Simulation summary

Task: estimate the r²SCAN result for K in Im-3m.
Answer: N(E) within ~0.2 eV of E_F 0.696 states/eV per atom and average Fermi velocity 8.914 10⁵ m/s

Q: What does r²SCAN give for the (001) surface of SnTe2 in Pa-3 (11.2 Å thick)?
A: The N(E) within ~0.2 eV of E_F is 0.348 states/eV per atom.

Task: estimate the GGA-PBEsol result for the (100) surface of FeCoNi in I4mm (6.1 Å thick).
Answer: N(E) within ~0.2 eV of E_F 1.010 states/eV per atom, spin polarisation near the Fermi level -66.31 % and maximum site-projected spin moment 2.810 μB

Q: What does r²SCAN give for a (101) film of CuO (about 8 Å thick, with Se for the outermost O)?
A: The N(E) within ~0.2 eV of E_F is 0.323 states/eV per atom, the spin polarisation near the Fermi level is -2.93 % and the maximum site-projected spin moment is 0.475 μB.

Q: What does GGA-PBE give for the (001) surface of W3Mo4 in C2/m (10.5 Å thick)?
A: The N(E) within ~0.2 eV of E_F is 0.866 states/eV per atom.

Task: estimate the DFT-LDA result for the (110) surface of fcc Ir in Fm-3m (4.1 Å film).
Answer: N(E) within ~0.2 eV of E_F 1.655 states/eV per atom

Q: What does DFT-LDA give for a sheet of TaWS4 in Cm (1 layer)?
A: The N(E) within ~0.2 eV of E_F is 0.454 states/eV per atom.

Q: What does GGA-PBEsol give for the (10-11) surface of Sn4As3 in R-3m (3.5 Å thick) (remark: doubtful)?
A: The N(E) within ~0.2 eV of E_F is 0.371 states/eV per atom.

Q: What does GGA-PBEsol give for TlIn in R-3m?
A: The N(E) within ~0.2 eV of E_F is 0.500 states/eV per atom and the average Fermi velocity is 11.39 10⁵ m/s.

Task: estimate the GGA-PBEsol result for the (001) surface of Pt2Mo-type VNi2 in Immm (15.0 Å film).
Answer: N(E) within ~0.2 eV of E_F 1.093 states/eV per atom

Q: What does DFT-LDA give for the (010) surface of Ca2SnGe in Amm2 (9.3 Å thick)?
A: The N(E) within ~0.2 eV of E_F is 0.654 states/eV per atom.

Task: estimate the RPBE result for the (11-20) surface of AuCuSn2 in P-3m1 (6.3 Å thick).
Answer: N(E) within ~0.2 eV of E_F 0.616 states/eV per atom

Task: estimate the GGA-PBE result for HfTi2C3 in P-3m1.
Answer: N(E) within ~0.2 eV of E_F 0.149 states/eV per atom

Q: What does DFT-LDA give for a (010)-cut slab of WMo2 (≈9-Å-thick layer, film plane {110} in the underlying cubic frame, outermost Mo exchanged for Ru)?
A: The N(E) within ~0.2 eV of E_F is 1.168 states/eV per atom.

Q: What does GGA-PBE give for the (001) surface of CoNi2Si6 in Immm (17.0 Å film)?
A: The N(E) within ~0.2 eV of E_F is 0.164 states/eV per atom.

Q: What does GGA-PBE give for the (110) surface of PbBi in P4/mmm (4.9 Å film)?
A: The N(E) within ~0.2 eV of E_F is 0.466 states/eV per atom.